DFT results

An O atom (bonded to 1 In, 1 Ga and 1 Zn; 3.10 Å from the defect) at an O vacancy (charge 0; the missing O was bonded to 3 Ga; nearest metals Ga at 1.4 Å, Ga at 1.6 Å, Ga at 2.1 Å, Ga at 2.8 Å and Ga at 3.4 Å) in amorphous In-Ga-Zn oxide (In:Ga:Zn = 1:4:1) was studied in LAK on r²SCAN geometries (remark: such values missed their lab check; a learned potential made the glass), where its ¹⁷O NMR quadrupolar coupling parameter C_Q equals 4.84 MHz.